| formula | space group | system | method | remark | result |
|---|---|---|---|---|---|
| Si4 Ta1 V1 | P2, monoclinic | under biaxial strain of +2% in the (100) plane | PET-OMAD-S (machine-learned potential) | - | energy relative to the unstrained cell 13.48 meV/atom; mean in-plane stress, positive in tension 7.750 GPa |
| CeB3C3 | R3m | -1.5% biaxial strain in the (0001) plane | CHGNet 0.3.0 (machine-learned potential) | doubtful: it relaxed to a cell whose proportions differ from the given one's by over 8% | energy relative to the unstrained cell 1.210 meV/atom; mean in-plane stress, positive in tension -1.344 GPa |
| ordered GeS0.5Se1.5 | C2, monoclinic | +2.4% equibiaxial strain in (001), other strain components zero | SevenNet-0 (machine-learned potential) | - | energy relative to the unstrained cell 3.771 meV/atom; mean in-plane stress, positive in tension 0.829 GPa |
| Nb1 O5 Ta1 | Cm, monoclinic | -2.25% equibiaxial strain in (001), other strain components zero | r²SCAN | doubtful | energy relative to the unstrained cell 18.21 meV/atom |
| ordered Ti0.5Zr0.5S2 | P-3m1, trigonal | +2.4% equibiaxial strain in (0001), other strain components zero | PBE+D3(BJ) | - | energy relative to the unstrained cell 10.17 meV/atom; mean in-plane stress, positive in tension 3.706 GPa |
| AgAl | P-6m2 | -2% biaxial strain in the (0001) plane | EAM (force field) | doubtful: it relaxed to a cell whose proportions differ from the given one's by over 8% | energy relative to the unstrained cell 9.724 meV/atom; mean in-plane stress, positive in tension -4.858 GPa |
| Fe1 Mg3 S8 | R-3, rhombohedral | under biaxial strain of -4.5% in the (11-20) plane | PET-OMat-S (machine-learned potential) | - | energy relative to the unstrained cell 36.09 meV/atom; mean in-plane stress, positive in tension -7.819 GPa |
| MgAg2In | Fm-3m | -1.5% uniaxial strain along [111] | GGA-PBEsol | - | energy relative to the unstrained cell 2.006 meV/atom; uniaxial stress, positive in tension -2.257 GPa |